r²SCAN+rVV10 run on HgSn2As2 (space group R-3m, no. 166) finished: ε″ (interband, 0.5 eV) = 44, ε″ (interband, 0.75 eV) = 26, ε″ (interband, 1 eV) = 12, ε″ (interband, 1.25 eV) = 9.5, ε″ (interband, 1.5 eV) = 10, ε″ (interband, 2 eV) = 20
r²SCAN run on VCuSb (space group P4/nmm, no. 129) finished: ε″ (interband, 0.5 eV) = 30, ε″ (interband, 0.75 eV) = 26, ε″ (interband, 1 eV) = 23, ε″ (interband, 1.25 eV) = 16, ε″ (interband, 1.5 eV) = 18, ε″ (interband, 2 eV) = 18
r²SCAN run on CaAg2AlS4 (space group I-42m, no. 121) finished: ε″ (interband, 0.5 eV) = 2.8, ε″ (interband, 0.75 eV) = 6.7, ε″ (interband, 1 eV) = 3.0, ε″ (interband, 1.25 eV) = 1.4, ε″ (interband, 1.5 eV) = 1.8, ε″ (interband, 2 eV) = 1.1
r²SCAN run on SrPd2GeSi (space group P4/nmm, no. 129) finished: ε″ (interband, 3 eV) = 3.5, ε″ (interband, 5 eV) = 6.7